First-principles data

SnGe3O8 [C2/m, #12] by r2SCAN -> a-axis lattice constant 8.956 Å, b-axis length 5.940 Å, c-axis length 4.514 Å, density ρ 6.425 g/cm³, average nearest-neighbor distance 1.903 Å, conventional unit cell angle β 90.81 degrees